Calculated properties

HfNi4Cd [F-43m] / LDA / volume: 12.6 Å³ per atom